Simulation summary

transition-state theory on rev-vdW-DF2//r²SCAN+rVV10 predicts that the reaction O-H* + MgCp2 → O-Mg(C5H5)* + CpH (first ligand exchange) on hydroxylated α-Al2O3(0001), with 5.1 terminal OH and 5.1 bridging OH per nm² (1.37 nm² cell) (remark: r2SCAN+rVV10 missed its lab check on barriers; other bonds change too) has a log10 of the rate constant of crossing the barrier in s⁻¹ (from the adsorbed state, 100 °C) of 6.0, a log10 of the rate constant of crossing the barrier in s⁻¹ (from the adsorbed state, 200 °C) of 7.3, a log10 of the rate constant of crossing the barrier in s⁻¹ (from the adsorbed state, 300 °C) of 8.2 and a log10 of the rate constant of crossing the barrier in s⁻¹ (from the adsorbed state, 400 °C) of 8.9.
optB88-vdW//rev-vdW-DF2 predicts that the reaction RhCl3* → RhCl2* + Cl* on Rh(111) precovered with 9.9 CO per nm² (1.01 nm² cell) (remark: the same calculation in rev-vdW-DF2 missed its lab check on clean surfaces' barriers; the clean surface's value is doubtful) has an energy of the transition state less that on the clean surface, both relative to the gas of 3.19 eV.